First-principles data

When Cl interstitial defect in amorphous InGaZnO4 (relative to ½Cl2 with EF at the conduction band minimum, for a site whose q = -1 configuration is chloride, Cl bridging Zn at 2.35 Å and In at 2.49 Å) is calculated with r²SCAN (remark: a learned potential made the glass; not checked against measurements; one site in one model), the defect formation energy, q = -1 is -1.13 eV.

We ran optB88-vdW//rev-vdW-DF2 on cyclo[CH(Si)CHCHCHCH] adsorbed on Mo/Si-terminated tetragonal MoSi2(110) (remark: the same calculation in rev-vdW-DF2 missed its lab check) and found that its energy of formation from SiH4(g), CH4(g) and H2(g) is 4.76 eV.

We ran r2SCAN+rVV10//rev-vdW-DF2 on CH2C(O)O on Rh(211) (remark: the same calculation in rev-vdW-DF2 missed its lab check; the slab's lower magnetic state isn't used) and found that its energy of formation from CH4(g), H2O(g) and H2(g) is 1.96 eV.

When CCHCHCCHC adsorbed on Ru(10-11) is calculated with RPBE//rev-vdW-DF2 (remark: the same calculation in rev-vdW-DF2 missed its lab check), the reaction energy of formation from gaseous CH4 and gaseous H2 is 6.52 eV.

When MoCpN(CO) adsorbed on Mo(110) is calculated with rev-vdW-DF2 (remark: this method missed its lab check), the formation energy w.r.t. Mo(s) + CH4(g) + H2O(g) + NH3(g) + H2(g) is 3.42 eV.

When near-interface oxygen vacancy in a-Al2O3/a-In3GaZn2O8 (a-In3GaZn2O8 side, 1.4 Å from interface 2, local coordination 1 Ga + 2 In + 1 Zn, Fermi level at the valence band maximum of a-In3GaZn2O8, O2 molecule reference) is calculated with r²SCAN (remark: one site in one model; not converged with the cell's size; a lower structure may be missing; not checked against measurements), the formation energy (q = +2) is 1.45 eV.

We ran rev-vdW-DF2 on cyclo[CH2CHCHCHCHCH] adsorbed on Ir(211) (remark: this method missed its lab check) and found that its reaction energy of formation from gaseous CH4 and gaseous H2 is 3.39 eV.

When F interstitial in amorphous In-Zn-O (In:Zn = 5:1) (site where it relaxes to a fluoride ion in the -1 charge state, d(F–In) = 2.18, 2.21, 2.23 Å, EF = EC, μ_F = ½E(F2)) is calculated with HSE06 (remark: a learned potential made the glass; not checked against measurements; one site in one model), the defect formation energy, q = -1 is -2.92 eV.